First-principles data

formula & space group & system & functional & remark & result \\
\hline
diamond cubic Si & Fd-3m & interstitial Sc, charge 0, spin 3/2, about Td symmetry, nucleus: Si with 4 Si at 2.35 to 2.36 Å, 8.06 Å from the atom with the most spin, mean of 24 alike & HSE06 & the ground state is unsure; sensitive to the k-mesh; the isotropic part lacks core polarization & smallest-magnitude principal value of the ²⁹Si hyperfine tensor -3.82 MHz; middle principal silicon-29 HFC value by magnitude -3.89 MHz; ²⁹Si A-tensor eigenvalue of greatest magnitude -4.06 MHz \\
o-hafnia & Pca2$_1$, #29 & N$_{O}$ center, substitutional site 4a, first coordination shell 3 × Hf and 1 × O, average site-to-neighbour distance 2.21 Å & r²SCAN with HSE06 band edges & this method missed its lab check on levels & zero-phonon line energy E$_{ZPL}$ for capture of an electron by the defect with charge 0 3.76 eV; Franck–Condon shift for electron capture at charge 0 1.08 eV; mean phonon energy ħω for electron capture at q = 0 52 meV; Huang–Rhys factor (lower bound) for electron capture in the 0 charge state 20.9; classical nonradiative multiphonon (NMP) barrier for electron capture in charge state 0 1.67 eV; emission FWHM at 300 K for electron capture in charge state 0 0.64 eV \\
one sodium atom on an unsupported 1T-HfS$_2$ monolayer with two sulfur vacancies, one on each side, at the closest possible distance & - & at the site where it adsorbs & r²SCAN+rVV10 & - & electrons lost by Na according to Bader charge analysis 0.88 e; Hirshfeld magnetic moment of Na 0.04 Bohr magnetons; total magnetic moment 1 Bohr magnetons; minimum Na–S distance 2.90 Å; minimum Na–Hf distance 3.31 Å \\
gas-phase dissociative attachment (e + HfCl$_3$(OSiH$_3$) → SiH$_3$O⁻ + HfCl$_3$) & - & - & CCSD(T)//ωB97X-D3(BJ) & not checked against measurements & thermodynamic threshold (T = 0 K) 2.92 eV \\
Ru (0001), bare & - & reaction [C5H7O2]* + Ru(chd)(CO)3 → [C5H7O2]Ru(chd)(CO)2* + CO (Ru(chd)(CO)3 = tricarbonyl(1,3-cyclohexadiene)ruthenium) at a full inhibitor layer of acetylacetone (enol) (bound by Hacac → C5H7O2* + ½ H2; 2.5 per nm²), less one molecule per cell,, lateral cell area: 1.57 nm² & r²SCAN+rVV10 & an unconfirmed saddle & q$_{Bader}$ of the reacting O atom at the transition state -1.18 e; q$_{Bader}$ of the reacting Ru atom at the transition state 0.80 e; q$_{Bader}$ of the reacting C atom at the transition state 0.60 e \\
a-InGaZnO (In:Ga:Zn = 2:3:1) & - & O atom (bonded to 1 In, 1 Ga and 1 Zn at 1.80 to 2.13 Å), quenched, defect-free, sample ID 2 & r²SCAN with semicore states & such values missed their lab check; a learned potential made the glass & ¹⁷O quadrupolar coupling constant C_Q 6.09 MHz \\
an isolated pair of neutral La and Tl atoms & - & lowest electronic state found, classical scattering by the repulsive part of the potential, by centre-of-mass energy & scalar-relativistic PBE0 & not checked against measurements & diffusion cross section at 100 eV 6.23 Å²; diffusion cross section at 300 eV 4.00 Å²; diffusion cross section at 1000 eV 2.34 Å²; diffusion cross section at 3000 eV 1.31 Å² \\
an isolated pair of neutral Fe and Sn atoms & - & lowest electronic state found, relative to the separate atoms & scalar-relativistic Hartree-Fock & not checked against measurements & interaction potential at an internuclear distance of 1.3 Å 48.08 eV; interaction potential at an internuclear distance of 1.4 Å 31.82 eV; interaction potential at an internuclear distance of 1.5 Å 21.41 eV; interaction potential at an internuclear distance of 1.6 Å 14.65 eV; interaction potential at an internuclear distance of 1.8 Å 6.715 eV; interaction potential at an internuclear distance of 2 Å 2.631 eV \\